Within PBEsol, Pd<sub>5</sub>Cu<sub>4</sub> [I4/mmm, no. 139] is found to have a N(E) within ~0.2 eV of E<sub>F</sub> of 0.794 states/eV per atom, a G<sub>VRH</sub> of 55.78 GPa, a polycrystalline Young's modulus (Hill) of 152.2 GPa, an elastic constant C<sub>11</sub> of 282.1 GPa, an elastic constant C<sub>12</sub> of 113.2 GPa and an elastic constant C<sub>13</sub> of 170.2 GPa.
CoNiAl<sub>3</sub> [P3m1, no. 156] was studied in revTPSS, where its N(E) within ~0.4 eV of E<sub>F</sub> equals 0.550 states/eV per atom.
The point defect V<sub>Co</sub><sup>×</sup> in FrCoBr<sub>3</sub> [P6<sub>3</sub>/mmc, no. 194] (30-site supercell) was studied in HSEsol, where its calculated HOMO-LUMO energy gap ΔE<sub>HL</sub> equals 0.573 eV, its total magnetic moment per cell equals 17 μB and its largest local magnetic moment (spin contribution) equals 2.858 μB.
The point defect B<sub>In</sub> in indium monoarsenide (site fraction 1/16) was studied in r²SCAN+D3(BJ), where its substitution energy equals 1.89 eV.
Within LDA, S substituting for Br (4-fold site) in TlSnBr3 [Cmcm] (1 in 18) (remark: doubtful) is found to have a substitution energy of 1.50 eV.
Sc3Sb2S [P-3m1] was studied in r2SCAN, where its N(E) within ~0.4 eV of E<sub>F</sub> equals 0.346 states/eV per atom.
a CaRh<sub>2</sub>Ge<sub>2</sub>(100) slab [I4/mmm, no. 139] (4.1 Å thin film) was studied in HSE06, where its calculated E<sub>g</sub> equals 0.00 eV.
Within r2SCAN, a substitutional vanadium impurity at the titanium site (site 3 of 3) in PbTi<sub>3</sub>O<sub>7</sub> [P2<sub>1</sub>/m, no. 11] (site fraction 1/12) is found to have a substitution energy of 2.14 eV.
The point defect V<sub>Se</sub><sup>×</sup> in La<sub>3</sub>SeO<sub>3</sub> [R-3, no. 148] (28-site supercell) was studied in HSE06, where its calculated largest energy gap near the Fermi level equals 2.291 eV, its calculated HOMO-LUMO energy gap ΔE<sub>HL</sub> equals 0.569 eV, its total magnetic moment per cell equals 0.000 μB and its largest local magnetic moment (spin contribution) equals 0.000 μB.
Within r2SCAN, a (110) film of Hf<sub>5</sub>RuRh<sub>4</sub> (around 9 Å in thickness) is found to have a N(E) within ~0.2 eV of E<sub>F</sub> of 0.524 states/eV per atom.
Within r2SCAN, a neutral Ge vacancy in Sc4InGeC2 [P-6m2] (32-atom cell) is found to have a N(E) within ~0.4 eV of E<sub>F</sub> of 0.423 states/eV per atom.
The (100) surface of Hg2SnSiAs4 [I-4] (12.0 Å film) was studied in HSE06, where its calculated min. direct gap equals 1.139 eV.
a Nb<sub>2</sub>Co(101) slab [I4/mcm, no. 140] (7.7 Å thin film) was studied in HISS+SOC, where its vacuum work function equals 4.04 eV.
A neutral Se interstitial in Y3CuSiSe7 [P63] (24-atom cell, from the pure elements) was studied in HSE06 (remark: doubtful: it includes the strain energy of another functional's geometry), where its formation enthalpy equals 2.05 eV.
an YZrAs(100) slab [P4/nmm, no. 129] (8.1 Å thin film) was studied in r2SCAN, where its surface energy γ equals 1.47 J m-2.
The point defect Mg<sub>Au</sub><sup>×</sup> in Mg<sub>3</sub>Pt<sub>2</sub>Au [P4/mmm, no. 123] (54-site supercell) was studied in HSE12s, where its N(E) within ~0.4 eV of E<sub>F</sub> equals 0.212 states/eV per atom.
Sr<sub>4</sub>Cu<sub>2</sub>Al<sub>3</sub> [C2/m, no. 12] was studied in PET-OMat-S (machine-learned potential), where its V/N equals 28.3 A^3/atom.
Within HISS+SOC, a (10-10) film of Sc3RhCu2 (about 8 Å thick ({211} on the underlying cubic axes), with Ni for the outermost Cu) is found to have a N(E) within ~0.2 eV of E<sub>F</sub> of 0.596 states/eV per atom.
The point defect Ga<sub>Sn</sub> (next to 12 Nb) in Ta<sub>2</sub>Nb<sub>10</sub>Sn<sub>3</sub>As [Pmmm, no. 47] (site fraction 1/6) was studied in HSE06, where its substitution energy equals 0.21 eV.
Within r²SCAN+rVV10, the point defect Bi<sub>Sn</sub> in thallium trichlorostannate [P-1, no. 2] (site fraction 1/6) is found to have a calculated largest energy gap near the Fermi level of 1.397 eV and a calculated HOMO-LUMO energy gap ΔE<sub>HL</sub> of 0.983 eV.
Within HSE06, the point defect Sn<sub>In</sub> (site 1 of 4) in ordered InP<sub>0.875</sub>As<sub>0.125</sub> [Pmmm, no. 47] (site fraction 1/16) is found to have a N(E) within ~0.4 eV of E<sub>F</sub> of 0.366 states/eV per atom.
Within PBEsol, the (001) surface of IrCo4 [I4/mmm] (8.5 Å film) is found to have a mean distance to the closest neighbouring atom of 2.417 Å, a film thickness (nucleus to nucleus) of 6.808 Å and a closest atom–atom distance of 2.381 Å.
Within HISS+SOC, the (010) surface of CaLaAgTe3 [P21/m] (8.7 Å film) (remark: doubtful: it includes the strain energy of another functional's geometry) is found to have a surface energy γ of 0.69 J m-2.
The point defect Vac<sub>Mo</sub><sup>×</sup> in V<sub>3</sub>Mo [Fm-3m, no. 225] (32-site supercell) was studied in LDA (VWN), where its N(E) within ~0.4 eV of E<sub>F</sub> equals 1.379 states/eV per atom.
Within r2SCAN, a Ca<sub>2</sub>LaN<sub>2</sub>(11-20) slab [R-3m, no. 166] (7.4 Å thin film) is found to have a N(E) within ~0.2 eV of E<sub>F</sub> of 0.180 states/eV per atom.
Within optPBE-vdW, the point defect Sb<sub>W</sub> (site 1 of 3) in W<sub>3</sub>VS<sub>7</sub>Te [P3m1, no. 156] (site fraction 1/12) (remark: doubtful: it includes the strain energy of another functional's geometry) is found to have a substitution energy of 5.05 eV.
Within r2SCAN, the point defect Nb<sub>Ta</sub> in Ti<sub>6</sub>TaSiC<sub>4</sub> [P-6m2, no. 187] (site fraction 1/4) is found to have a cell parameter a of 3.045 Å, a c-axis lattice parameter of 18.66 Å, an average bond length at the dopant site (12 nearest neighbors) of 3.045 Å and a relative change in mean atomic volume of 0.077 %.
The point defect H<sub>O</sub> (site 3 of 7) in Al<sub>2</sub>Ti<sub>2</sub>GeO<sub>9</sub> [C2/m, no. 12] (site fraction 1/18) was studied in r²SCAN+D3(BJ), where its substitution energy equals 4.04 eV.
a Pt<sub>6</sub>Cu<sub>5</sub>Al(010) slab [Cmmm, no. 65] (17.6 Å thin film) was studied in LDA (remark: doubtful: it includes the strain energy of another functional's geometry), where its surface energy γ equals 2.47 J m-2.
Within r2SCAN, the point defect V<sub>Zn</sub><sup>×</sup> in La<sub>2</sub>ZnO<sub>2</sub> [I4/mmm, no. 139] (25-site supercell) is found to have a N(E) within ~0.4 eV of E<sub>F</sub> of 0.523 states/eV per atom.
Within r2SCAN, Si substituting for Al in RuFeAl2 [Fm-3m] (1 in 16) (remark: doubtful: the cells may differ in a second way, such as a distortion that only some of them made, so their differences needn't come from the stated change) is found to have a substitution energy of -1.78 eV.
Within B1WC, the point defect Ag<sub>Cu</sub> in FrCu<sub>3</sub>S<sub>2</sub> [P-3m1, no. 164] (site fraction 1/18) is found to have a calculated largest energy gap near the Fermi level of 2.735 eV and a calculated HOMO-LUMO energy gap ΔE<sub>HL</sub> of 2.735 eV.